Calculated properties

According to r²SCAN, Pd$_2$AgSn$_2$ [P3m1, no. 156] has a volume of 19.5 Å³/atom.